compound & case & theory & remark & result \\
\hline
pristine (110) facet of InP & reaction Te(C2H5)2(g) → TeC2H5* + C2H5* (dissociative adsorption; TeC2H5 goes to the In atom and C2H5 to the P atom) at two bonded surface atoms (bare In and bare P), 1.47 nm² cell & transition-state theory on rev-vdW-DF2//r²SCAN+rVV10 & r2SCAN+rVV10 missed its lab check on barriers & log10 of the first-order rate constant in s⁻¹ for barrier crossing from the adsorbed state at 400 °C 0.8; log10 of the first-order rate constant in s⁻¹ for barrier crossing from the adsorbed state at 550 °C 3.3; log10 of the first-order rate constant in s⁻¹ for barrier crossing from the adsorbed state at 700 °C 4.9 \\
(101)-oriented alpha-cristobalite SiO2 with a silanol number of 4.9 OH/nm2 (all single silanols) & reaction O-H* + Si(OMe)4 + MeNH2 → O-Si(OMe)3* + MeOH + MeNH2 (first ligand exchange), 1.63 nm² cell & transition-state theory on HSE06-D3(BJ)//r²SCAN+rVV10 with a ωB97M-V cluster correction & r2SCAN+rVV10 missed its lab check on barriers; the products lie above the transition state & log10 of the first-order rate constant in s⁻¹ for barrier crossing from the adsorbed state at 100 °C 5.4; log10 of the first-order rate constant in s⁻¹ for barrier crossing from the adsorbed state at 200 °C 6.8; log10 of the first-order rate constant in s⁻¹ for barrier crossing from the adsorbed state at 300 °C 7.6; log10 of the first-order rate constant in s⁻¹ for barrier crossing from the adsorbed state at 400 °C 8.2 \\
otherwise clean Si(001)-2×1, with its top three layers of Ge & reaction Cl* + H* → HCl(g) (recombinative desorption) at the two atoms of one dimer (Ge-Cl and Ge-H), 2.36 nm² cell & transition-state theory on r²SCAN+rVV10 & this method missed its lab check on barriers; the products lie above the transition state & log10 of the rate coefficient for crossing the barrier, in s⁻¹, at 400 °C 1.3; log10 of the rate coefficient for crossing the barrier, in s⁻¹, at 600 °C 4.0; log10 of the rate coefficient for crossing the barrier, in s⁻¹, at 800 °C 5.7; log10 of the rate coefficient for crossing the barrier, in s⁻¹, at 1000 °C 6.9 \\
β-phase Si3N4(0001) with mixed surface termination, 6.0 NH2 plus 6.0 NH per nm² & etch step (*N)2(*NH)Si(NH2) + HF(g) + H2O(g) → (*N)2(*NH)SiF + H2O(g) + NH3(g) (HF replacing NH2, with H2O as the proton's relay), 1.50 nm² cell & transition-state theory on RPBE//r²SCAN+rVV10 & r2SCAN+rVV10 missed its lab check on barriers; a lower path may exist & log10 of the first-order rate constant in s⁻¹ for reaction of the adsorbed reactant at 25 °C -9.7; log10 of the first-order rate constant in s⁻¹ for reaction of the adsorbed reactant at 250 °C 0.2; log10 of the first-order rate constant in s⁻¹ for reaction of the adsorbed reactant at 600 °C 5.6 \\
Ge(111), with one H on each top Ge atom & reaction Ge-H* + WF6 → Ge-WF5* + HF (ligand exchange on a hydrogen-ended surface), 1.25 nm² cell & transition-state theory on HSE06-D3(BJ)//r²SCAN+rVV10 & not checked against measurements; its electronic state is in doubt & log₁₀ of the first-order rate constant for reaction from the adsorbed state, in s⁻¹, at 100 °C -10.2; log₁₀ of the first-order rate constant for reaction from the adsorbed state, in s⁻¹, at 200 °C -5.7; log₁₀ of the first-order rate constant for reaction from the adsorbed state, in s⁻¹, at 300 °C -2.7; log₁₀ of the first-order rate constant for reaction from the adsorbed state, in s⁻¹, at 400 °C -0.6 \\
otherwise H-terminated Ge(001)-(2×1) & reaction CH3* + H* → CH4(g) (recombinative desorption) at the two atoms of one dimer (Ge-CH3 and Sn-H), 2.56 nm² cell & transition-state theory on r²SCAN+rVV10 & this method missed its lab check on barriers; the surface rearranged as it relaxed & log10 of the rate coefficient for crossing the barrier, in s⁻¹, at 300 °C -4.2; log10 of the rate coefficient for crossing the barrier, in s⁻¹, at 400 °C -1.6; log10 of the rate coefficient for crossing the barrier, in s⁻¹, at 500 °C 0.4 \\
ZnF2(110) surface & ligand transfer F* + BBr3 → Br* + BFBr2, which hands Br to a top Zn atom (originally bonded to 5 F), 1.65 nm² cell & transition-state theory on r²SCAN+rVV10 & this method missed its lab check on barriers; a higher saddle may lie on the way; a lower path may exist; the products lie above the transition state & log10 of the first-order rate constant in s⁻¹ for reaction of the adsorbed reactant at 150 °C 8.8; log10 of the first-order rate constant in s⁻¹ for reaction of the adsorbed reactant at 250 °C 9.7; log10 of the first-order rate constant in s⁻¹ for reaction of the adsorbed reactant at 350 °C 10.3 \\
(100) surface of β-ZrF4 with one ZrF4 unit added & ligand transfer F* + AlCl(CH3)2 → Cl* + AlF(CH3)2, which hands Cl to the added Zr atom (originally bonded to 6 F; already with 2 Cl in place of as many F), 1.54 nm² cell & transition-state theory on ωB97M-V//r²SCAN+rVV10 & r2SCAN+rVV10 missed its lab check on barriers; a higher saddle may lie on the way; a lower path may exist; the barrier may be largely the molecule's release from another site; the products lie above the transition state & log10 of the first-order rate constant in s⁻¹ for reaction of the adsorbed reactant at 150 °C -1.9; log10 of the first-order rate constant in s⁻¹ for reaction of the adsorbed reactant at 250 °C 0.9; log10 of the first-order rate constant in s⁻¹ for reaction of the adsorbed reactant at 350 °C 2.7 \\
otherwise clean GaSb(110) surface & reaction H* + H* → H2(g) (recombinative desorption) at two top atoms that face each other across a trough (Ga-H and Sb-H), 1.58 nm² cell & transition-state theory on HSE06-D3(BJ)//r²SCAN+rVV10 & r2SCAN+rVV10 missed its lab check on barriers & log10 of the rate coefficient for crossing the barrier, in s⁻¹, at 400 °C 8.0; log10 of the rate coefficient for crossing the barrier, in s⁻¹, at 550 °C 8.9; log10 of the rate coefficient for crossing the barrier, in s⁻¹, at 700 °C 9.5 \\
bare Co(0001) surface & reaction OMe* + H* → MeOH (ligand's removal by adsorbed hydrogen; following MeOH → OMe* + H*), 0.84 nm² cell & transition-state theory on rev-vdW-DF2//r²SCAN+rVV10 & not checked against measurements; this method's largest rise lies between other states & log10 of the rate coefficient in s⁻¹ for crossing the barrier from the path's starting point at 100 °C -5.2; log10 of the rate coefficient in s⁻¹ for crossing the barrier from the path's starting point at 200 °C -1.1; log10 of the rate coefficient in s⁻¹ for crossing the barrier from the path's starting point at 300 °C 1.6; log10 of the rate coefficient in s⁻¹ for crossing the barrier from the path's starting point at 400 °C 3.4 \\
hydroxylated α-Al2O3(0001), with 15.3 bridging OH per nm² & reaction O-H* + In(NMe2)3 → O-In(NMe2)2* + HNMe2 (first ligand exchange), 1.37 nm² cell & transition-state theory on RPBE//r²SCAN+rVV10 & r2SCAN+rVV10 missed its lab check on barriers; a barrierless path may exist & log10 of the first-order rate constant in s⁻¹ for barrier crossing from the adsorbed state at 100 °C 3.8; log10 of the first-order rate constant in s⁻¹ for barrier crossing from the adsorbed state at 200 °C 5.7 \\
bare bixbyite Y2O3(111) & ligand transfer O* + PCl3 → O-PCl2* + Cl*, which hands Cl to a top Y atom (originally bonded to 5 O), 1.94 nm² cell & transition-state theory on rev-vdW-DF2//r²SCAN+rVV10 & not checked against measurements; a barrierless path may exist; a lower path may exist; the ligand ends on another atom & log10 of the first-order rate constant in s⁻¹ for reaction of the adsorbed reactant at 150 °C 11.3; log10 of the first-order rate constant in s⁻¹ for reaction of the adsorbed reactant at 250 °C 11.5; log10 of the first-order rate constant in s⁻¹ for reaction of the adsorbed reactant at 350 °C 11.7 \\
hydroxylated m-HfO2(-111) with 2.3 terminal and 2.3 bridging OH per nm² & reaction O-H* + AlMeCl2 → O-AlCl2* + CH4 (first ligand exchange), 1.31 nm² cell & transition-state theory on rev-vdW-DF2//r²SCAN+rVV10 & r2SCAN+rVV10 missed its lab check on barriers; a barrierless path may exist & log10 of the first-order rate constant in s⁻¹ for barrier crossing from the adsorbed state at 100 °C 3.5; log10 of the first-order rate constant in s⁻¹ for barrier crossing from the adsorbed state at 200 °C 5.4; log10 of the first-order rate constant in s⁻¹ for barrier crossing from the adsorbed state at 300 °C 6.7; log10 of the first-order rate constant in s⁻¹ for barrier crossing from the adsorbed state at 400 °C 7.6 \\
clean Ge(001)-(2×1) surface & reaction P (second layer) + Ge (top layer) → P (top layer) + Ge (second layer) (direct exchange between the top two layers; the two bonded atoms swap places directly, with no adatom or vacancy to help), 2.56 nm² cell & transition-state theory on HSE06-D3(BJ)//r²SCAN+rVV10 & not checked against measurements; its electronic state is in doubt; the reference surface relaxed to a lower form & log10 of the rate coefficient for crossing the barrier, in s⁻¹, at 300 °C -1.9; log10 of the rate coefficient for crossing the barrier, in s⁻¹, at 400 °C 0.4; log10 of the rate coefficient for crossing the barrier, in s⁻¹, at 500 °C 2.1 \\
GaN(0001) with every outermost Ga singly capped (OH:H2O = 3:1) & etch step *Ga + *OH + HCl(g) + H2O(g) → *Ga-Cl + H2O(g) + H2O(g) (HCl turning OH into H2O, with H2O as the proton's relay), 1.05 nm² cell & transition-state theory on ωB97M-V//r²SCAN+rVV10 & not checked against measurements; a barrierless path may exist; the polar slab has an unscreened field; the products lie above the transition state; the saddle may be that of another motion; the surface is metastable, as it has a lower form & log10(k/s⁻¹) from an intermediate at 25 °C 3.6; log10(k/s⁻¹) from an intermediate at 250 °C 7.8; log10(k/s⁻¹) from an intermediate at 600 °C 10.0 \\
hydroxylated anatase TiO2(001) with 4.7 terminal OH/nm² & reaction (O)2Ti(NMe2)2* + H2O → (O)2Ti(NMe2)(OH)* + HNMe2 (co-reactant's ligand exchange; following O-H* + Ti(NMe2)4 → O-Ti(NMe2)3* + HNMe2 and then O-H* + O-Ti(NMe2)3* → (O)2Ti(NMe2)2* + HNMe2; the grafted Ti is bonded to two O of the surface), 1.28 nm² cell & transition-state theory on ωB97M-V//r²SCAN+rVV10 & r2SCAN+rVV10 missed its lab check on barriers; other bonds change too; the starting fragment isn't quite the equation's & log₁₀ of the first-order rate constant for reaction from the adsorbed state, in s⁻¹, at 100 °C 1.2; log₁₀ of the first-order rate constant for reaction from the adsorbed state, in s⁻¹, at 200 °C 3.5; log₁₀ of the first-order rate constant for reaction from the adsorbed state, in s⁻¹, at 300 °C 5.0; log₁₀ of the first-order rate constant for reaction from the adsorbed state, in s⁻¹, at 400 °C 6.0 \\